First-principles data

Al2CS (space group P-3m1) / HSE / calculated least direct gap 4.04 eV
mercury rhodium sulfide (HgRh2S4) (space group Fd-3m) / HSE / calculated least direct gap 1.82 eV / calculated band gap with spin-orbit coupling 1.70 eV
lithium tantalum oxide (LiTaO2) (space group P6_3/mmc) / HSE / calculated least direct gap 2.72 eV / calculated band gap with spin-orbit coupling 2.48 eV
K2CeMnO4 (space group P2/m) / r2SCAN+U / calculated least direct gap 1.47 eV / calculated band gap with spin-orbit coupling 1.40 eV
Ca2SF2 (space group P-3m1) / HSE / calculated least direct gap 4.77 eV
silver sulfide (Ag2S3) (space group Fdd2) / HSE / calculated least direct gap 1.77 eV
scheelite LiYF4 / HSE / calculated least direct gap 10.34 eV [experimental value: band gap = 10.3 eV (scheelite, single crystal)]
dolomite-type BaTi(BO3)2 / r²SCAN / calculated least direct gap 2.92 eV
MgGeP2 (space group I-42d) / r2SCAN+rVV10 / calculated least direct gap 1.65 eV [experimental value: MgGeP2 (sphalerite, F-43m): band gap = 2.0 eV]
ZnAlAsSe (space group R3m) / HSE / calculated least direct gap 2.47 eV / calculated band gap with spin-orbit coupling 2.36 eV
radium vanadium oxide (Ra3V4O13) (space group C2/c) / HSE / calculated least direct gap 4.59 eV
strontium molybdenum nitride (Sr5Mo2N7) (space group P-1) / HSE / calculated least direct gap 2.11 eV / calculated band gap with spin-orbit coupling 2.08 eV
calcium gallium nitride (Ca3Ga2N4) (space group C2/c) / HSE / calculated least direct gap 3.18 eV / calculated band gap with spin-orbit coupling 3.18 eV
barium magnesium oxide (BaMgO2) (space group P3_121) / HSE / calculated least direct gap 4.88 eV / calculated band gap with spin-orbit coupling 4.75 eV / density 4.76 g/cm³ / energy above competing phases 43 meV/atom
MgIn2SnN4 (space group I-42m) / HSE / calculated least direct gap 1.31 eV / calculated band gap with spin-orbit coupling 1.30 eV
Na2UGeO6 (space group P4_2/m) / HSE / calculated least direct gap 4.48 eV / calculated band gap with spin-orbit coupling 4.19 eV
bismuth magnesium oxide (BiMgO3) (space group R3) / HSE / calculated least direct gap 2.68 eV
NaGeP (space group P6_3mc) / HSE / calculated least direct gap 2.00 eV / calculated band gap with spin-orbit coupling 1.09 eV
SrGe3S4 (space group Pm) / r2SCAN+rVV10 / calculated least direct gap 0.90 eV
CuAl3P2Se2 (space group P-4m2) / HSE / calculated least direct gap 1.92 eV / calculated band gap with spin-orbit coupling 1.89 eV / density 3.57 g/cm³ / energy above competing phases 8 meV/atom
lanthanum zinc oxide (La2ZnO4) (space group P4_2/ncm) / HSE / calculated least direct gap 3.09 eV / calculated band gap with spin-orbit coupling 3.10 eV
barium iridium oxide (Ba2IrO5) (space group Pnma) / HSE / calculated least direct gap 2.06 eV
Cu12IrO4(PO4)3 (space group P1) / HSE / calculated least direct gap 0.26 eV
lanthanum niobium oxide (LaNb7O19) (space group P321) / HSE / calculated least direct gap 3.79 eV
zinc zirconium oxide (Zn2Zr3O8) (space group P6_3mc) / HSE / calculated least direct gap 5.02 eV / calculated band gap with spin-orbit coupling 4.95 eV
calcium manganese tantalum oxide (Ca2MnTaO6) (space group P2_1/m) / HSE / calculated least direct gap 2.49 eV
silver zinc indium sulfide (AgZn2InS4) (space group I-42m) / HSE / calculated least direct gap 2.18 eV / calculated band gap with spin-orbit coupling 2.17 eV [experimental value: Ag0.5In0.5ZnS2 (alloy): optical gap = 1.95 eV (solid solution of ZnS and AgInS2)]
FeTeSe (space group P2_13) / HSE / calculated least direct gap 1.37 eV
Cu2BeSnTe4 (space group I-4) / HSE / calculated least direct gap 0.98 eV
MgB2C2 (space group Cmce) / HSE / calculated least direct gap 2.00 eV
Gd3YO6 (space group R-3) / HSE / calculated least direct gap 5.52 eV / calculated band gap with spin-orbit coupling 5.51 eV
PrAsTe (space group Pnma) / HSE (remark: 4f levels left out) / calculated least direct gap 0.47 eV / calculated band gap with spin-orbit coupling 0.40 eV